We ran r²SCAN on Na substituting for Co in Co₂B (I4/mcm, tetragonal) (1 in every 16 substituted) and found that its lattice parameter a is 4.984 Å, its unit-cell edge length c is 4.264 Å, its average of the 15 shortest interatomic distances from the doping site is 2.533 Å and its lattice volume change on a per-atom basis is 2.632 %.
When Ag substituting for Pd in TaPd2 (Immm) (1 in 18) is calculated with r²SCAN, the lattice parameter a is 2.868 Å, the b-axis lattice constant is 3.866 Å, the unit-cell edge length c is 8.440 Å, the average of the 12 shortest interatomic distances from the doping site is 2.822 Å and the lattice volume change on a per-atom basis is 0.419 %.
When Al1 Co2 Si2 (P-3m1) is calculated with r²SCAN, the lattice parameter a is 3.891 Å and the unit-cell edge length c is 4.588 Å.
When a Si(Ga) center in ordered In0.625Ga0.375As (R3) (1 in 6) is calculated with r²SCAN, the lattice parameter a is 10.31 Å, the unit-cell edge length c is 12.57 Å, the average of the 4 shortest interatomic distances from the doping site is 2.483 Å and the lattice volume change on a per-atom basis is -0.079 %.
When a P(As) center (9-fold site) in As4 Co6 Hf1 (P-6m2) (1 in 12) is calculated with PBEsol, the lattice parameter a is 6.663 Å, the unit-cell edge length c is 3.533 Å, the average of the 9 shortest interatomic distances from the doping site is 2.279 Å and the lattice volume change on a per-atom basis is -1.040 %.
When Al2 Cr1 Cu1 Ir2 Zr2 (P-4m2) is calculated with r²SCAN, the lattice parameter a is 4.369 Å and the unit-cell edge length c is 6.601 Å.
When Ga7As5Sb2 (Imm2) is calculated with r²SCAN, the lattice parameter a is 4.106 Å, the b-axis lattice constant is 28.76 Å and the unit-cell edge length c is 5.782 Å.
We ran PBEsol on a Sc(Y) center in Mg6 Ti1 Y1 (P4/mmm) (1 in 4) and found that its lattice parameter a is 6.367 Å, its unit-cell edge length c is 4.380 Å, its average of the 12 shortest interatomic distances from the doping site is 3.167 Å and its lattice volume change on a per-atom basis is -1.265 %.
We ran r²SCAN on a S(Se) center in chalcopyrite CuGaSe2 (1 in 16) and found that its lattice parameter a is 5.593 Å, its unit-cell edge length c is 11.05 Å, its average of the 4 shortest interatomic distances from the doping site is 2.305 Å and its lattice volume change on a per-atom basis is -0.976 %.
When a Mn(Fe) center in Au1 Fe4 Zr1 (F-43m) (1 in 16) is calculated with r²SCAN, the lattice parameter a is 6.988 Å, the average of the 6 shortest interatomic distances from the doping site is 2.513 Å and the lattice volume change on a per-atom basis is 0.515 %.
We ran r²SCAN on Sc2RuNi (Fm-3m) and found that its lattice parameter a is 6.337 Å, its density is 6.518 g/cm³, its average distance from each atom to its closest neighbor is 2.744 Å and its shortest interatomic distance is 2.744 Å.
We ran r²SCAN on a Sn(In) center (site 1 of 4) in Al2 Ga1 In4 N7 (Cm) (1 in 8) and found that its lattice parameter a is 14.65 Å, its b-axis lattice constant is 3.344 Å, its unit-cell edge length c is 8.268 Å, its average of the 4 shortest interatomic distances from the doping site is 2.092 Å and its lattice volume change on a per-atom basis is 0.646 %.
We ran HSE06+D3 on Bi2SeTe2 (C2/m) and found that its lattice parameter a is 7.431 Å, its b-axis lattice constant is 4.290 Å, its unit-cell edge length c is 10.52 Å, its density is 7.662 g/cm³, its average distance from each atom to its closest neighbor is 3.040 Å and its mean Bi–neighbor distance (6 nearest neighbors) is 3.058 Å. When Bi2SeTe2 (kawazulite, R-3m) is measured, the density is 8.08 g/cm³ (calculated from X-ray cell).
We ran r²SCAN on a Pd(Ni) center in Hf2 Ni1 Zr1 (P4/mmm) (1 in 8) and found that its lattice parameter a is 3.201 Å, its unit-cell edge length c is 7.500 Å, its average of the 8 shortest interatomic distances from the doping site is 2.810 Å and its lattice volume change on a per-atom basis is 0.819 %.
We ran r²SCAN on a Cu(Cd) center (site 2 of 3) in Cd2 Hg1 S3 (P1) (1 in 12) and found that its lattice parameter a is 5.848 Å, its b-axis lattice constant is 7.172 Å, its unit-cell edge length c is 8.282 Å, its average of the 4 shortest interatomic distances from the doping site is 2.307 Å and its lattice volume change on a per-atom basis is -2.079 %.
When a Ga(In) center (site 4 of 6) in As2 In3 P1 (Pm) (1 in 12) is calculated with r²SCAN, the lattice parameter a is 7.354 Å, the b-axis lattice constant is 4.247 Å, the unit-cell edge length c is 10.39 Å, the average of the 4 shortest interatomic distances from the doping site is 2.481 Å and the lattice volume change on a per-atom basis is -1.787 %.
When a Cl(Se) center (site 2 of 3) in ordered GeS0.25Se0.75 (Pc) (1 in 12) is calculated with r²SCAN+rVV10, the lattice parameter a is 5.784 Å, the b-axis lattice constant is 11.00 Å, the unit-cell edge length c is 5.771 Å, the average of the 3 shortest interatomic distances from the doping site is 2.780 Å and the lattice volume change on a per-atom basis is -1.944 %.
When Ni3 Si2 Y1 (P6/mmm) is calculated with PBEsol, the lattice parameter a is 5.109 Å, the unit-cell edge length c is 3.597 Å, the density is 6.560 g/cm³, the average distance from each atom to its closest neighbor is 2.430 Å and the mean Y–neighbor distance (18 nearest neighbors) is 3.066 Å.
When Mo1 Ni2 Ru2 (I4mm) is calculated with r²SCAN, the lattice parameter a is 2.623 Å, the unit-cell edge length c is 18.52 Å, the density is 10.83 g/cm³, the average distance from each atom to its closest neighbor is 2.578 Å and the shortest interatomic distance is 2.555 Å.
We ran r²SCAN on Ba3 Ca1 Sr2 (Cmmm) and found that its lattice parameter a is 6.824 Å, its b-axis lattice constant is 20.34 Å and its unit-cell edge length c is 4.978 Å.
We ran r²SCAN on ordered Si0.5Ge0.5 (P-4m2) and found that its lattice parameter a is 3.924 Å and its unit-cell edge length c is 11.10 Å.
We ran r²SCAN on an As(S) center (site 5 of 8) in ordered Mg0.375Zn0.625S (P3m1) (1 in 24) and found that its lattice parameter a is 3.877 Å, its unit-cell edge length c is 25.65 Å, its average of the 4 shortest interatomic distances from the doping site is 2.560 Å and its lattice volume change on a per-atom basis is 0.821 %.
When a Mg(Cu) center in Bi1 Cu1 Se2 (Pnma) (12.5% Mg) is calculated with r²SCAN, the lattice parameter a is 6.554 Å, the b-axis lattice constant is 4.102 Å, the unit-cell edge length c is 15.18 Å, the average of the 4 shortest interatomic distances from the doping site is 2.569 Å and the lattice volume change on a per-atom basis is 1.535 %.
When an I(Te) center in ordered Mg0.75Hg0.25Te (P-43m) (1 in 16) is calculated with r²SCAN, the lattice parameter a is 6.527 Å, the average of the 4 shortest interatomic distances from the doping site is 3.090 Å and the lattice volume change on a per-atom basis is 1.654 %.
We ran r²SCAN on a Ni(Pt) center in Co1 Ge4 Pt1 (R-3m) (1 in 4) and found that its lattice parameter a is 4.051 Å, its unit-cell edge length c is 20.24 Å, its average of the 8 shortest interatomic distances from the doping site is 2.481 Å and its lattice volume change on a per-atom basis is -2.159 %.
We ran PBEsol on Fe2 Ir1 Ti1 (F-43m) and found that its lattice parameter a is 5.912 Å.
We ran r²SCAN on Sn substituting for Cr in LaCrO3 (R-3c) (1 in 8) and found that its lattice parameter a is 5.584 Å, its unit-cell edge length c is 13.41 Å, its average of the 6 shortest interatomic distances from the doping site is 2.046 Å and its lattice volume change on a per-atom basis is 2.763 %.
When a Ga(Mg) center in Cu1 Mg1 P1 (P6_3/mmc) (12.5% Ga) is calculated with r²SCAN, the lattice parameter a is 3.887 Å, the unit-cell edge length c is 7.229 Å, the average of the 12 shortest interatomic distances from the doping site is 2.915 Å and the lattice volume change on a per-atom basis is 1.931 %.
We ran r²SCAN on a Sn(Al) center (4-fold site) in Al2 Ba1 Pt2 (Cmme) (1 in 12) and found that its lattice parameter a is 6.286 Å, its b-axis lattice constant is 6.503 Å, its unit-cell edge length c is 10.40 Å, its average of the 4 shortest interatomic distances from the doping site is 2.724 Å and its lattice volume change on a per-atom basis is 1.069 %.
When Mg substituting for In in Sc3PtAu2In3 (P31m) (1 in 9) is calculated with r²SCAN, the lattice parameter a is 7.589 Å, the unit-cell edge length c is 3.605 Å, the average of the 4 shortest interatomic distances from the doping site is 2.731 Å and the lattice volume change on a per-atom basis is 0.013 %.
When Cr substituting for Si in CoNiSi (Pnma) (1 in 8) is calculated with PBEsol, the lattice parameter a is 4.868 Å, the b-axis lattice constant is 3.657 Å, the unit-cell edge length c is 7.041 Å, the average of the 10 shortest interatomic distances from the doping site is 2.394 Å and the lattice volume change on a per-atom basis is 0.017 %.
We ran r²SCAN on Pb substituting for Sb in Ca5Sb3 (P63/mcm) (1 in 12) and found that its lattice parameter a is 9.087 Å, its unit-cell edge length c is 6.981 Å, its average of the 11 shortest interatomic distances from the doping site is 3.473 Å and its lattice volume change on a per-atom basis is 0.668 %.